First-principles data

With SevenNet-0+D3(BJ) (machine-learned potential), we obtain for ordered In₀.₅Al₀.₂₅Ga₀.₂₅Sb₀.₂₅As₀.₇₅ (Cm, monoclinic) a volume of 27.0 Å³/atom.